Computed values

Formula & Symmetry & Case & Functional & Remark & Result \\
\hline
monoclinic HfO2(-111) hydroxylated to 2.3 bridged and 2.3 terminal OH groups/nm² & - & C atom (bonded to 3 H and N; one of 4 alike) of intact adsorbed Mo(NtBu)2(NMe2)2, 0.57 nm⁻² coverage & r2SCAN on r2SCAN+rVV10 geometries & - & ground-state Bader charge of C 0.33 e; final-state partial charge on C from Bader analysis, including the charge of the core hole -0.78 e; adsorbate's uptake of Bader electrons in response to core ionisation (overstates the charge transfer) 0.14; max–min spread in initial-state C 1s chemical shifts among like atoms 0.08 eV \\
RhAl & Pm-3m & Cd migration by the vacancy mechanism, on Rh's site, paired with a vacancy of Rh & RPBE on r2SCAN geometries & not checked against measurements; may not be converged with the cell's size & vacancy–solute binding energy, positive for attraction 0.22 eV \\
polar orthorhombic (Pca21) HfO2 with Y on 6.25% of the cation sites and compensating vacancies on 1.56% of the O sites & - & (111) film at -3% biaxial strain, one quasi-random Hf30Y2O63 cell, uniform polarization reversal with oxygen crossing the cation planes, through Pbcm & DFT (LDA) & the same calculation in r2SCAN+rVV10 missed its lab check; real films switch at far lower fields & intrinsic coercive field from the maximum slope of the switching path, forward 15.9 MV/cm; E_c,int from the path's maximum slope, backward direction 15.6 MV/cm \\
reaction Rh(EtCp)(cod)* → Rh(cyclo[CCH2CH2CHCHCH2CH2CH])(EtCp)* + H* on Rh(211) & - & cod: 1,5-cyclooctadiene & optB88-vdW//rev-vdW-DF2 & the same calculation in rev-vdW-DF2 missed its lab check; an adsorbate's ring lies on the surface, and has nearly left its metal & activation barrier relative to the adsorbed reactant 0.55 eV \\
Si2CN4 & Aea2, orthorhombic & Ti interstitial defect & r2SCAN with HSE06 band edges & a lower state may be missing; less sure for a partly filled d or f shell; the host's gap may be too narrow & (+1/0) donor level above the valence band 2.68 eV; (+1/0) donor level below the conduction band 3.09 eV; (0/−1) acceptor level above the valence band 3.76 eV; (0/−1) acceptor level below the conduction band 2.02 eV; (−1/−2) double acceptor level above the valence band 4.18 eV; (−1/−2) double acceptor level below the conduction band 1.59 eV \\
[Ta(C2O4)2(OH)2(H2O)]⁻ dissolved in water & - & pentagonal bipyramidal, singlet, ligand bound by 4 carboxyl O; ligand, in any protonation state: oxalate & B3LYP-D4/C-PCM with 12 explicit outer waters & - & Ta–O(ligand carboxyl) bond distance (mean) 2.140 Å; mean Ta–OH bond distance 1.899 Å; average Ta–OH₂ bond length 2.211 Å; number of hydrogen bonds accepted from the solute by outer-shell water molecules 4; number of H-bonds accepted by the solute from the outer waters 7 \\
Ge on Si's site near the interface of SiO2 on Si0.75Ge0.25(110) strained to Si & - & within a-SiO2, 2.0 Å beyond interface 1, first shell of 4 O & hybrid DFT (HSE06) & one site in one model; shallow levels aren't counted & stable charge state across the Si0.75Ge0.25 band gap 0.00 e \\
an SnS-type monolayer of Si2SSe (Si and S above, Si and Se below) & - & relaxed from a polar start & HSE06 on r2SCAN+rVV10 geometries & not checked against measurements; another form is lower than the polar one & theoretical electronic band gap 1.98 eV \\
monoclinic Ga2O3 & - & N–Fe defect pair (N(O)–Fe(Ga)), charge +1, spin 5/2, on the Ga site with 6 O at a mean 2.00 Å and the O site with 3 Ga at a mean 1.87 Å, about Cs symmetry, nucleus: Ga with 6 O at 1.93 to 2.07 Å, 3.07 Å from the atom with the most spin, mean of 2 alike & hybrid DFT (HSE06) & the isotropic part lacks core polarization & isotropic hyperfine parameter a(⁶⁹Ga) 3.55 MHz; b(⁶⁹Ga) (axial hf term, A∥ = a + 2b) 0.71 MHz \\
Ga2SeTe (GaSe structure) bilayer, AbbA BaaB, layers ordered Se-Ga-Ga-Te then Te-Ga-Ga-Se going up & - & stacking listed bottom to top, anions in uppercase & rev-vdW-DF2 with spin-orbit coupling & not checked against measurements & theoretical electronic band gap 0.68 eV \\
polar orthorhombic HfO2 (space group Pca2_1) with 12.5% of the cations replaced by Sc and 6.25% by W & - & fully relaxed, single Hf26Sc4W2O64 SQS & DFT (LDA) & not checked against measurements & lattice constant a 5.176 Å; b-axis length 4.960 Å; unit-cell edge c 4.987 Å \\
TaSi2 & P6_222, hexagonal & Cl bound to the Ta vacancy, 5 Si and 1 Ta around the Cl atom, energy to form the vacancy counted, Cl2 gas as the Cl source, removed Ta placed in a pure Ta reservoir & r2SCAN+rVV10 on rescaled r2SCAN geometries & not checked against measurements & solution energy without ZPE correction 5.76 eV; zero-point-corrected dissolution energy (zero-point term from r²SCAN) 5.79 eV \\